Simulation summary

When an O atom (bonded to 1 In and 2 Ga; 2.92 Å from the defect) at interstitial H (charge -1; as H on metal; nearest metals Ga at 1.7 Å, In at 2.3 Å, Ga at 2.5 Å, Ga at 2.6 Å and Zn at 3.1 Å) in a-InGaZnO4 (cooling rate 270 K/ps) is calculated with LAK on r²SCAN geometries (remark: such values missed their lab check; a learned potential made the glass; usually not the lowest form at this charge), the quadrupole coupling C_Q of ¹⁷O is 3.19 MHz.
When an O atom (bonded to 1 In, 1 Ga and 1 Zn; 3.87 Å from the defect) at an O vacancy (charge 0; the missing O was bonded to 2 Ga and 1 Zn; nearest metals Ga at 1.6 Å, Ga at 1.6 Å, Zn at 2.4 Å, Zn at 3.2 Å and Zn at 3.6 Å) in amorphous In-Ga-Zn oxide (In:Ga:Zn = 1:1:2) is calculated with r2SCAN (remark: such values missed their lab check; a learned potential made the glass), the quadrupole coupling C_Q of ¹⁷O is 3.58 MHz and the field-gradient asymmetry η is 0.55.
When an O atom (bonded to 2 In and 1 Ga; 2.64 Å from the defect) at an O vacancy holding two H (charge +2; as one H on metal and a hydroxyl; the missing O was bonded to 4 In; nearest metals In at 2.1 Å, In at 2.3 Å, In at 2.6 Å, In at 2.6 Å and In at 3.3 Å) in amorphous indium gallium zinc oxide with an atomic ratio of In:Ga:Zn = 4:2:3 is calculated with HSE06 on r²SCAN geometries (remark: such values missed their lab check; a learned potential made the glass), the quadrupole coupling C_Q of ¹⁷O is 4.07 MHz.
We ran r2SCAN on an O atom (bonded to 3 In and 1 Zn; 3.88 Å from the defect) at interstitial H (charge -1; as H on metal; nearest metals In at 1.8 Å, Zn at 2.2 Å, Zn at 2.9 Å, Zn at 2.9 Å and Ga at 3.1 Å) in amorphous indium gallium zinc oxide with an atomic ratio of In:Ga:Zn = 1:3:2 (remark: such values missed their lab check; a learned potential made the glass; usually not the lowest form at this charge; includes a lasting rearrangement of the glass) and found that its quadrupole coupling C_Q of ¹⁷O is -2.28 MHz and its field-gradient asymmetry η is 0.51.
When an O atom (neighbours Zn at 2.00 Å (which has 4 O), In at 2.11 Å (5 O), In at 2.19 Å (5 O), In at 2.40 Å (6 O); 3.39 Å from the defect) at an O vacancy holding one H (charge +1; as H on metal; the missing O was bonded to 4 In and 1 Zn; nearest metals Zn at 1.9 Å, In at 2.4 Å, In at 2.6 Å, In at 2.8 Å and In at 2.8 Å) in amorphous In-Zn oxide (In:Zn = 5:1) is calculated with LAK on r²SCAN geometries (remark: such values missed their lab check; a learned potential made the glass), the quadrupole coupling C_Q of ¹⁷O is -3.34 MHz and the field-gradient asymmetry η is 0.42.
When an O atom (bonded to 2 In and 1 Ga; 3.20 Å from the defect) at an O vacancy holding one H (charge -1; as H on metal; the missing O was bonded to 2 In and 1 Ga; nearest metals In at 1.7 Å, In at 1.8 Å, In at 2.1 Å, In at 3.0 Å and In at 3.6 Å) in amorphous indium gallium zinc oxide with an atomic ratio of In:Ga:Zn = 4:1:1 is calculated with LAK on r²SCAN geometries (remark: such values missed their lab check; a learned potential made the glass; it may ionize in a larger cell; metals trap two of the electrons, and in HSE06 such forms are almost never as stable as charge +1), the quadrupole coupling C_Q of ¹⁷O is 4.24 MHz.
When an O atom (bonded to 2 In and 1 Ga at 1.94 to 2.03 Å) in amorphous In-Ga oxide (In:Ga = 1:1) (defect-free, quenched sample 3) is calculated with r²SCAN with semicore states (remark: such values missed their lab check; a learned potential made the glass), the quadrupole coupling C_Q of ¹⁷O is 5.63 MHz.
When an O atom (bonded to 3 In and 1 Ga; 2.84 Å from the defect) at an O vacancy holding two H (charge 0; as two H on metals; the missing O was bonded to 2 In, 1 Ga and 1 Zn; nearest metals Zn at 1.9 Å, In at 2.2 Å, Ga at 2.3 Å, In at 2.6 Å and Zn at 3.1 Å) in amorphous indium gallium zinc oxide with an atomic ratio of In:Ga:Zn = 2:1:2 is calculated with r2SCAN (remark: such values missed their lab check; a learned potential made the glass; includes a lasting rearrangement of the glass), the quadrupole coupling C_Q of ¹⁷O is 1.37 MHz and the field-gradient asymmetry η is 0.81.
We ran r2SCAN on an O atom (bonded to 3 Ga at 1.82 to 1.85 Å) in amorphous Ga2O3 (defect-free, quenched sample 1) (remark: such values missed their lab check; a learned potential made the glass) and found that its quadrupole coupling C_Q of ¹⁷O is 6.02 MHz and its field-gradient asymmetry η is 0.02.
When an O atom (bonded to 4 Zn; 3.64 Å from the defect) at interstitial H (charge -1; as a hydroxyl; nearest metals Zn at 2.4 Å, Zn at 2.5 Å, Zn at 2.5 Å, Zn at 2.5 Å and Zn at 2.6 Å) in amorphous indium zinc oxide with an atomic In:Zn ratio of 1:5 is calculated with LAK on r²SCAN geometries (remark: such values missed their lab check; a learned potential made the glass; it may ionize in a larger cell; metals trap two of the electrons, and in HSE06 such forms are almost never as stable as charge +1), the quadrupole coupling C_Q of ¹⁷O is 1.40 MHz.
When an O atom (bonded to 1 In and 3 Zn; 3.97 Å from the defect) at an O vacancy holding one H (charge +1; as H on metal; the missing O was bonded to 1 Ga and 3 Zn; nearest metals Ga at 1.7 Å, Zn at 1.9 Å, Zn at 2.5 Å, Zn at 2.6 Å and Zn at 3.2 Å) in amorphous indium gallium zinc oxide with an atomic ratio of In:Ga:Zn = 1:1:4 is calculated with r2SCAN (remark: such values missed their lab check; a learned potential made the glass; includes a lasting rearrangement of the glass), the quadrupole coupling C_Q of ¹⁷O is 1.86 MHz and the field-gradient asymmetry η is 0.66.
We ran r2SCAN on an O atom (bonded to 3 In and 1 Ga; 2.59 Å from the defect) at interstitial H (charge -1; as a hydroxyl; nearest metals Ga at 2.4 Å, In at 2.4 Å, Ga at 2.4 Å, In at 2.7 Å and Ga at 2.7 Å) in amorphous indium gallium oxide with an atomic In:Ga ratio of 2:1 (remark: such values missed their lab check; a learned potential made the glass; the structure isn't a minimum in HSE06; metals trap two of the electrons, and in HSE06 such forms are almost never as stable as charge +1; the sign means little, as η is near 1) and found that its quadrupole coupling C_Q of ¹⁷O is -3.22 MHz and its field-gradient asymmetry η is 0.97.
When an O atom (bonded to 2 In and 2 Zn at 1.97 to 2.24 Å) in amorphous indium gallium zinc oxide with an atomic ratio of In:Ga:Zn = 2:1:1 (defect-free, quenched sample 1) is calculated with HSE06 on r²SCAN geometries (remark: such values missed their lab check; a learned potential made the glass; the sign means little, as η is near 1), the quadrupole coupling C_Q of ¹⁷O is -2.09 MHz.
When an O atom (bonded to 1 In and 2 Ga; 2.92 Å from the defect) at an O vacancy holding one H (charge -1; as H on metal; the missing O was bonded to 4 Ga; nearest metals Ga at 1.7 Å, Ga at 2.0 Å, Ga at 2.2 Å, Ga at 2.2 Å and Ga at 3.3 Å) in amorphous indium gallium oxide with an atomic In:Ga ratio of 1:2 is calculated with LAK on r²SCAN geometries (remark: such values missed their lab check; a learned potential made the glass; it may ionize in a larger cell; metals trap two of the electrons, and in HSE06 such forms are almost never as stable as charge +1), the quadrupole coupling C_Q of ¹⁷O is 4.87 MHz.
When an O atom (bonded to 4 In at 2.15 to 2.38 Å) in amorphous indium gallium zinc oxide with an atomic ratio of In:Ga:Zn = 10:1:1 (defect-free, quenched sample 2) is calculated with LAK on r²SCAN geometries (remark: such values missed their lab check; a learned potential made the glass), the quadrupole coupling C_Q of ¹⁷O is 2.57 MHz.
When an O atom (bonded to 3 In and 1 Zn at 2.07 to 2.22 Å) in amorphous In-Ga-Zn oxide (In:Ga:Zn = 5:1:6) (defect-free, quenched sample 3) is calculated with r²SCAN with semicore states (remark: such values missed their lab check; a learned potential made the glass), the quadrupole coupling C_Q of ¹⁷O is 2.96 MHz.
When an O atom (neighbours Ga at 1.82 Å (which has 4 O), Ga at 1.88 Å (4 O), Zn at 1.99 Å (4 O); H at 2.27 Å; 2.27 Å from the defect) at interstitial H (charge -1; as H on metal; nearest metals Ga at 1.6 Å, Ga at 1.7 Å, Ga at 2.9 Å, Ga at 3.1 Å and Ga at 3.2 Å) in amorphous In-Ga-Zn oxide (In:Ga:Zn = 1:4:1) is calculated with r2SCAN (remark: such values missed their lab check; a learned potential made the glass; usually not the lowest form at this charge; the sign means little, as η is near 1), the quadrupole coupling C_Q of ¹⁷O is -5.20 MHz and the field-gradient asymmetry η is 0.99.
We ran r²SCAN with semicore states on an O atom (bonded to 2 In and 2 Zn at 1.97 to 2.28 Å) (the lower in coupling of 2 such) in amorphous indium zinc oxide with an atomic In:Zn ratio of 1:1 (defect-free, quenched sample 1) (remark: such values missed their lab check; a learned potential made the glass) and found that its quadrupole coupling C_Q of ¹⁷O is -1.50 MHz.
When an O atom (bonded to 2 In, 1 Ga and 1 Zn; 3.43 Å from the defect) at interstitial H (charge +1; as a hydroxyl; nearest metals Ga at 2.4 Å, In at 2.5 Å, Zn at 2.8 Å, Ga at 2.9 Å and In at 3.4 Å) in amorphous indium gallium zinc oxide with an atomic ratio of In:Ga:Zn = 2:2:1 is calculated with r2SCAN (remark: such values missed their lab check; a learned potential made the glass), the quadrupole coupling C_Q of ¹⁷O is 3.10 MHz and the field-gradient asymmetry η is 0.84.
We ran r²SCAN with semicore states on an O atom (bonded to 2 In and 1 Ga at 1.88 to 2.19 Å) in amorphous In-Ga-Zn oxide (In:Ga:Zn = 3:1:1) (defect-free, quenched sample 3) (remark: such values missed their lab check; a learned potential made the glass; the sign means little, as η is near 1) and found that its quadrupole coupling C_Q of ¹⁷O is -3.15 MHz.
When an O atom (bonded to 4 In at 2.10 to 2.23 Å) (the higher in coupling of 2 such) in amorphous In2O3 (defect-free, quenched sample 2) is calculated with HSE06 on r²SCAN geometries (remark: such values missed their lab check; a learned potential made the glass), the quadrupole coupling C_Q of ¹⁷O is 2.48 MHz.
When an O atom (bonded to 1 In, 2 Ga and 1 Zn; 2.79 Å from the defect) at an O vacancy holding two H (charge +2; as one H on metal and a hydroxyl; the missing O was bonded to 1 In, 2 Ga and 1 Zn; nearest metals Zn at 1.8 Å, In at 2.0 Å, Ga at 2.4 Å, Ga at 2.8 Å and Ga at 3.2 Å) in amorphous indium gallium zinc oxide with an atomic ratio of In:Ga:Zn = 1:2:1 is calculated with LAK on r²SCAN geometries (remark: such values missed their lab check; a learned potential made the glass; includes a lasting rearrangement of the glass; the sign means little, as η is near 1), the quadrupole coupling C_Q of ¹⁷O is -2.57 MHz.
When an O atom (bonded to 2 In and 1 Ga; 2.61 Å from the defect) at interstitial H (charge -1; as H on metal; nearest metals Ga at 1.6 Å, Ga at 2.0 Å, Zn at 2.6 Å, Zn at 3.1 Å and In at 3.3 Å) in amorphous indium gallium zinc oxide with an atomic ratio of In:Ga:Zn = 2:1:3 is calculated with r2SCAN (remark: such values missed their lab check; a learned potential made the glass; usually not the lowest form at this charge), the quadrupole coupling C_Q of ¹⁷O is 4.75 MHz and the field-gradient asymmetry η is 0.47.
When an O atom (bonded to 2 Ga and 2 Zn; 2.60 Å from the defect) at an O vacancy holding two H (charge +2; as one H on metal and a hydroxyl; the missing O was bonded to 1 Ga and 3 Zn; nearest metals Ga at 1.7 Å, Zn at 2.0 Å, Zn at 2.1 Å, Zn at 2.4 Å and Ga at 3.3 Å) in amorphous indium gallium zinc oxide with an atomic ratio of In:Ga:Zn = 1:3:6 is calculated with r2SCAN (remark: such values missed their lab check; a learned potential made the glass; includes a lasting rearrangement of the glass; the sign means little, as η is near 1), the quadrupole coupling C_Q of ¹⁷O is -2.90 MHz and the field-gradient asymmetry η is 0.95.